Computed values

According to harmonic transition-state theory on optB88-vdW//rev-vdW-DF2, Al(C₂H₅)I* dissociating to AlI* + C₂H₅* on Al/Cu-terminated η2 CuAl(001) in the b < c < a axis convention (remark: the same calculation in rev-vdW-DF2 missed its lab check on barriers) has a base-10 logarithm of the forward reaction rate constant in s⁻¹ at 200 °C of 5.3, a base-10 logarithm of the forward reaction rate constant in s⁻¹ at 300 °C of 6.5, a base-10 logarithm of the forward reaction rate constant in s⁻¹ at 400 °C of 7.3 and a base-10 logarithm of the per-site reverse rate constant in s⁻¹ at 300 °C and unit coverages of 5.3.
According to harmonic transition-state theory on optB88-vdW//rev-vdW-DF2, the reaction Ni(CH2CHCH2)(Cp)* → Ni(CH2CHCH)(Cp)* + H* on Ni/Si-terminated NiSi(111) precovered with 1.7 CH2CHCH2 per nm² (1.16 nm² cell) (remark: the same calculation in rev-vdW-DF2 missed its lab check on clean surfaces' barriers; may be too fast, as any rise to the separated fragments isn't counted) has a base-10 logarithm of the forward reaction rate constant in s⁻¹ at 200 °C of 1.9, a base-10 logarithm of the forward reaction rate constant in s⁻¹ at 300 °C of 3.9, a base-10 logarithm of the forward reaction rate constant in s⁻¹ at 400 °C of 5.3 and a log10 of the reactive sticking coefficient at 300 °C, neglecting site blocking by the layer of 0.0.
According to harmonic transition-state theory on rev-vdW-DF2, the reaction Al(CH3)3Cl* + CoCl* → Al(CH3)2Cl* + Co(CH3)Cl* on Co(0001) (remark: this method missed its lab check on barriers; a bond is so stretched that an adsorbate may be little more than its pieces; the barrier may be far too high, as the path may not begin at the reactant's lowest pose; only an estimate, as no saddle converged; a reactant or product has no intact minimum) has a log10 of the forward rate constant in s⁻¹ at 200 °C, per site at unit coverages of 8.3, a log10 of the forward rate constant in s⁻¹ at 300 °C, per site at unit coverages of 9.1 and a log10 of the forward rate constant in s⁻¹ at 400 °C, per site at unit coverages of 9.7.
According to harmonic transition-state theory on optB88-vdW//rev-vdW-DF2, the reaction SiHCl3* → SiHCl2* + Cl* on Si-terminated IrSi(011) (axes b < a < c) precovered with 3.8 PF3 per nm² (1.57 nm² cell) (remark: the same calculation in rev-vdW-DF2 missed its lab check on clean surfaces' barriers; a lower path, on which other bonds change too, may exist; may be too fast, as any rise to the separated fragments isn't counted) has a base-10 logarithm of the forward reaction rate constant in s⁻¹ at 200 °C of -1.5, a base-10 logarithm of the forward reaction rate constant in s⁻¹ at 300 °C of 0.8, a base-10 logarithm of the forward reaction rate constant in s⁻¹ at 400 °C of 2.5 and a log10 of the reactive sticking coefficient at 300 °C, neglecting site blocking by the layer of -11.1.
At the harmonic transition-state theory on optB88-vdW//rev-vdW-DF2 level, the reaction CH3CH2OH* → CH3CHOH* + H* on Mo(110) precovered with 2.7 CH2CHCH2 per nm² (1.12 nm² cell) (remark: the same calculation in rev-vdW-DF2 missed its lab check on clean surfaces' barriers) shows a base-10 logarithm of the forward reaction rate constant in s⁻¹ at 200 °C of 6.2, a base-10 logarithm of the forward reaction rate constant in s⁻¹ at 300 °C of 7.4, a base-10 logarithm of the forward reaction rate constant in s⁻¹ at 400 °C of 8.2 and a base-10 logarithm of the per-site reverse rate constant in s⁻¹ at 300 °C and unit coverages of 4.2.
At the harmonic transition-state theory on rev-vdW-DF2 level, O₂* → 2 O* on CO-precovered Rh(111) (9.9 CO/nm²) (1.01 nm² cell) (remark: this method missed its lab check on clean surfaces' barriers) shows a base-10 logarithm of the forward reaction rate constant in s⁻¹ at 200 °C of 11.3, a base-10 logarithm of the forward reaction rate constant in s⁻¹ at 300 °C of 11.6, a base-10 logarithm of the forward reaction rate constant in s⁻¹ at 400 °C of 11.8 and a base-10 logarithm of the per-site reverse rate constant in s⁻¹ at 300 °C and unit coverages of -7.5.
According to harmonic transition-state theory on rev-vdW-DF2, the surface reaction SiCl₄(a) → SiCl₃(a) + Cl(a) on the Si termination of CoSi₂(111) in the presence of 16.1 preadsorbed Si atoms per nm² (1.12 nm² cell) (remark: this method missed its lab check on clean surfaces' barriers; may be too fast, as any rise to the separated fragments isn't counted) has a base-10 logarithm of the forward reaction rate constant in s⁻¹ at 200 °C of 4.5, a base-10 logarithm of the forward reaction rate constant in s⁻¹ at 300 °C of 5.9, a base-10 logarithm of the forward reaction rate constant in s⁻¹ at 400 °C of 6.8 and a log10 of the probability of reaction per surface impingement from the gas at 300 °C of -6.9.
At the harmonic transition-state theory on optB88-vdW//rev-vdW-DF2 level, the reaction Ir(MeCp)(chd)* → Ir(cyclo[CH2CHCHCHCHCH])(MeCp)* + H* on Ir(211) (chd: 1,3-cyclohexadiene) (remark: the same calculation in rev-vdW-DF2 missed its lab check on barriers; an adsorbate's ring lies on the surface, and has nearly left its metal; DFT didn't follow the whole path) shows a base-10 logarithm of the forward reaction rate constant in s⁻¹ at 200 °C of 2.0, a base-10 logarithm of the forward reaction rate constant in s⁻¹ at 300 °C of 3.8 and a base-10 logarithm of the forward reaction rate constant in s⁻¹ at 400 °C of 5.1.